Computed values

formula & symmetry & system & functional & remark & result \\
\hline
Ti$_3$WGe$_4$Si$_4$ & #3 & - & DFT (r2SCAN) & - & unit cell dimension a 6.023 Å; lattice parameter b 4.837 Å; cell length c 6.044 Å \\
RuIrPd(11$\bar{2}$0) surface & #156 & 4.1 Å thick & hybrid DFT (HSE06) & - & computed bandgap energy 0.00 eV \\
Pt6AgIn & P4/mmm & neutral In vacancy, 32-atom cell, from the pure elements & DFT (LDA) & doubtful: it includes the strain energy of another functional's geometry & E$_f$ 3.39 eV \\
SrW2O6 & C2/m & - & hybrid DFT (HSE06) & - & atomic volume 14.0 Å3/atom \\